Simulation summary

Q: What does RPBE + defect scattering theory give for off-center C on the Si site in RhSi (rhodium silicide) (space group P213) (remark: not checked against measurements; only the initial slope, as a whole at.% may add far less)?
A: The residual resistivity increase per at.% of defects, dilute limit is 101 μΩ cm per at.%.

Task: estimate the RPBE//rev-vdW-DF2 result for H2 adsorbed on Ru(0001) precovered with 1.9 dmpd per nm² (1.59 nm² cell, dmpd: 2,4-dimethylpentadienyl) (remark: the same calculation in rev-vdW-DF2 missed its lab check on clean surfaces; an adsorbed state may be short-lived).
Answer: adsorption energy E_ads (negative = bound) 0.02 eV

Task: estimate the transition-state theory on HSE06-D3(BJ)//r2SCAN+rVV10 result for trimethylindium adsorbed on a full inhibitor layer of (dimethylamino)trimethylsilane (bound by SiMe3(NMe2) + H* → SiC3H9* + C2H7N; 2.8 per nm²) on amorphous SiO2 surface with an OH density of 4.1 nm⁻² (1.45 nm² supercell, gas pressure 10 Pa) (remark: not checked against measurements; one patch of a glass that a learned potential made; the slab has a lower form; with estimated vibrations).
Answer: log10 θeq of the intact molecule at 250 °C, neglecting reactions -7.3

Q: What does harmonic transition-state theory on rev-vdW-DF2 give for the reaction CHOH* → COH* + H* on Co/Si-terminated CoSi(100) (remark: this method missed its lab check on barriers)?
A: The log10 kf(200 °C) in s⁻¹ is 6.4, the log10 kf(300 °C) in s⁻¹ is 7.6, the log10 kf(400 °C) in s⁻¹ is 8.4 and the log10 of the reverse rate constant in s⁻¹ at 300 °C, per site at unit coverages is 10.9.

Task: estimate the DD-RSH-CAM result for hafnium incorporated on the niobium sublattice in ζ-niobium pentoxide (remark: spin-orbit coupling matters here, and is left out; less sure for a partly filled d or f shell; this method missed its lab check).
Answer: (-1/0) CTL above the VBM 1.74 eV and (-1/0) CTL below the CBM 3.23 eV

Task: estimate the B2GP-PLYP-D3(BJ)//ωB97X-D3(BJ) result for the gas-phase ion-pair formation e⁻ + InMe2(SiCl3) → InMe2⁺ + SiCl3⁻ + e⁻ (remark: not checked against measurements).
Answer: thermochemical onset at 0 K 5.78 eV

Task: estimate the PBEsol result for polar orthorhombic (Pca21) ZrO2 with Ca on 3.12% of the cation sites and Ta on 6.25% of the cation sites (stress-free, one quasi-random Zr29Ta2CaO64 cell) (remark: not checked against measurements).
Answer: tr(ε∞)/3 5.52

Q: What does HSE06 give for oxygen incorporated on the nitrogen sublattice in hexagonal boron nitride (at the measured lattice, charge 0, spin 1/2, about Cs symmetry, nucleus: N with 3 B at 1.44 to 1.45 Å, 3.7 Å from the atom with the most spin)?
A: The a_iso(¹⁴N) is 0.52 MHz, the dipolar hyperfine coupling T of ¹⁴N (A∥ = A_iso + 2T) is 0.09 MHz, the ¹⁴N nuclear quadrupole coupling constant is -0.12 MHz, the asymmetry of the EFG tensor is 0.11 and the N↑ − N↓ in the atom's Voronoi cell is 0.001 electrons.

Q: What does HSE06 (partly with r2SCAN force constants) + T-matrix and Boltzmann transport give for a titanium interstitial in C (carbon) (space group Fd-3m) (with 1 × 10²⁰ cm⁻³ of charge-neutral defects) (remark: the same calculation in r2SCAN missed its lab check; from a small supercell, whose images affect the defect strongly)?
A: The average inverse relaxation time for phonon-defect scattering at 4 THz (force-constant change ΔK only) is 0.43 ns⁻¹, the average inverse relaxation time for phonon-defect scattering at 6 THz (force-constant change ΔK only) is 2.3 ns⁻¹, the average inverse relaxation time for phonon-defect scattering at 8 THz (force-constant change ΔK only) is 8.2 ns⁻¹, the average inverse relaxation time for phonon-defect scattering at 12 THz (force-constant change ΔK only) is 62 ns⁻¹, the average inverse relaxation time for phonon-defect scattering at 16 THz (force-constant change ΔK only) is 240 ns⁻¹ and the average inverse relaxation time for phonon-defect scattering at 24 THz (force-constant change ΔK only) is 230 ns⁻¹.

Task: estimate the HSE06-D3(BJ)//r2SCAN+rVV10 result for the reaction La(hfac)* + F* + Hhfac(g) → La(hfac)2* + HF(g) at a top La atom (originally bonded to 9 F) on LaF3 (0001) (1.33 nm^2 surface supercell) (remark: not checked against measurements; a state may be metastable).
Answer: reaction energy of ligand uptake -0.01 eV

Q: What does ωB97M-V//ωB97X-D3(BJ) give for the gas-phase dissociation Mo(NtBu)Cl2⁻ → Mo(NtBu)Cl⁻ + Cl (remark: not checked against measurements; a ground state's spin is unsure)?
A: The dissociation energy (T = 0 K) is 4.45 eV.

Q: What does HSE06-D3(BJ)//r2SCAN+rVV10 with a CCSD(T) cluster correction give for the etch step (*N)2(*NH)SiBr + H2O(g) → (*N)2SiBr(OH)···*NH2 (H2O adding across the Si-N back bond (to *NH)) on β-Si3N4(0001) with NH2 and NH coverages of 6.0 and 6.0 nm⁻² (supercell cross-section 1.50 nm²) (remark: r2SCAN+rVV10 missed its lab check on barriers; a lower path may exist)?
A: The reaction barrier measured from the adsorbed initial state is 2.28 eV and the transition-state energy minus the sum of the isolated reactant energies is 1.82 eV.

Task: estimate the r2SCAN result for Hf0.5Zr0.5O2 in the tetragonal P42/nmc phase (epitaxial constraint: polar phase (001), biaxial strain +1%, orientation of lowest energy for this phase, 1 SQS, Hf16Zr16O64) (remark: the same calculation in r2SCAN+rVV10 missed its lab check; functionals disagree widely).
Answer: average clamped static dielectric constant 129.8, static κ normal to the film at fixed strain, in-plane fourfold axis 176.4, ε_min^S (static, smallest principal value) 17.2, middle principal static relative permittivity at fixed strain 172.7 and largest principal static εr at constant strain 199.5

Q: What does PBEsol give for tetragonal (P42/nmc) ZrO2 doped with 6.25 at.% Ge (cation basis) (epitaxial constraint: polar phase (001), biaxial strain -3%, orientation of lowest energy for this phase, 1 SQS, Zr30Ge2O64) (remark: not checked against measurements)?
A: The pseudocubic short-axis length is 4.882 angstrom, the length of the middle pseudocubic axis is 5.121 angstrom and the longest pseudocubic lattice parameter is 5.250 angstrom.

Task: estimate the r2SCAN result for hydrogen interstitial (H_i) in a-InGaZnO4 quenched at a rate of 3 K/ps (OH species in charge state -1, O–Ga bond length 1.95 Å, O–In bond length 2.14 Å, nonbonded H···O 1.66 Å to the next O) (remark: a learned potential made the glass; this method's wavenumbers just missed their lab check).
Answer: harmonic O–H stretch wavenumber 3294 cm⁻¹, bond length d(O-H) 0.983 angstrom and Bader charge of H 0.61 e

Task: estimate the optB88-vdW//rev-vdW-DF2 result for a (001)-oriented surface of NbAl3 (niobium trialuminide) (space group I4/mmm) (outer planes as cut: Al2/AlNb/Al2/AlNb at depths of 0.0/2.2/4.3/6.5 Å, axes: 3.8 × 3.8 × 8.6 Å) (remark: not checked against measurements).
Answer: specific surface energy (at mid-range chemical potentials) 1.81 J/m^2

Task: estimate the PBE0-D3(BJ) result for the gas-phase reaction Ti(SiMe3)4 → Ti(SiMe3)3 + SiMe3.
Answer: d(Ti-Si) to the leaving ligand in the reactant 2.682 angstrom, total Mayer-Wiberg bond order to the leaving ligand 0.73, relaxed bond stiffness (inverse compliance) of the bond being cleaved 92 N/m, QTAIM charge of the leaving ligand in the reactant -0.46 e and vertical electronic dissociation energy (unrelaxed fragments) 209 kJ mol⁻¹

Task: estimate the r2SCAN result for an O atom (bonded to 2 Ga and 1 Zn; 3.90 Å from the defect) at an O vacancy holding one H (charge +1; as H on metal; the missing O was bonded to 3 Ga; nearest metals Ga at 1.8 Å, Ga at 2.2 Å, Ga at 2.4 Å, Ga at 3.3 Å and Ga at 3.5 Å) in amorphous oxide of Ga and Zn in the atomic ratio 5:1 (remark: such values missed their lab check; a learned potential made the glass; the sign means little, as η is near 1).
Answer: ¹⁷O quadrupole coupling C_Q (eQV_zz/h) -5.03 MHz and asymmetry ηQ of the quadrupole coupling tensor 0.90

Task: estimate the r2SCAN+rVV10 result for a free-standing (0001) film of 3 cation layers cut from wurtzite (P63mc) GaN (bare, faces named by its polarization as cut) (remark: not checked against measurements; the film left that phase as it relaxed, and what it became depends on the search).
Answer: average bond length in cation layer 1 from the positive polar surface 1.841 angstrom, average bond length in cation layer 2 from the positive polar surface 1.840 angstrom and average bond length in cation layer 3 from the positive polar surface 1.841 angstrom

Q: What does PBEsol give for wurtzite-type AlN with gadolinium substituted on 16.7% of the cation sites ((0001) film, -2% biaxial strain, one Al40Gd8N48 SQS, single-domain) (remark: not checked against measurements)?
A: The second-order elastic constant C11 is 313 GPa, the second-order elastic constant C12 is 152 GPa, the second-order elastic constant C13 is 120 GPa, the second-order elastic constant C33 is 313 GPa and the second-order elastic constant C44 is 74 GPa.

Q: What does DD-PBE0 on r2SCAN geometries give for an additional potassium atom in the amorphous ZrSiO4 matrix (defect charge +1, ensemble average over cells) (remark: not checked against measurements; a learned potential made the glass)?
A: The effective migration barrier over 10 Å, measured from the lowest site is 2.97 eV.

Task: estimate the PBE0-D3(BJ)/SMD//B3LYP-D4 result for hydrolytic Si–N scission mediated by aqueous H2SO4 in a Si(OH)3-NHSiH3 cluster representing silicon nitride (extra explicit H2O: 3, etchant: 1 mol/L, preassociated, mechanism: associative) (remark: this method missed its lab check; in ωB97M-V/SMD it lies below a neighboring minimum, so is no barrier from that side).
Answer: G_rel of the 1st TS (forming Si–O bond, 25 °C, zero at separated reactants) 24.7 kJ mol⁻¹

Task: estimate the transition-state theory on PBE0-D3(BJ) result for the gas-phase reaction AlMe2(OiPr) + H2O → AlMe2(OH) + iPrOH (remark: not checked against measurements; the saddle lies below the separated products; the reactants first form a complex; the barrier from the reactants' complex may be much higher).
Answer: log10(k′/s⁻¹), with k′ the pseudo-first-order rate constant at 100 Pa co-reactant and 400 °C 6.5

Q: What does RPBE give for Cu substitution for Sc at the coincidence-lattice interface between Al3Sc(111) and O-terminated α-quartz SiO2(0001) (0.87 nm² of interface per solute atom, surface cell ratio 3:4, relative rotation 30°, residual SiO2 strain 1.7% / 1.7%) (remark: not checked against measurements; an idealized interface, with no sites tried inside the SiO2; the partner has distorted; a lower structure may exist; the solute relaxes over 1 Å off that site)?
A: The minimum segregation energy over all sites, relative to a substitutional site in bulk Al3Sc (negative if bound) is -0.69 eV.